First-principles data

RPA@r2SCAN predicts that YScRhPd (space group Imm2) has a mixing energy relative to Sc₂RhPd and Y₂RhPd in the Fm-3m structure of 20.04 meV atom⁻¹.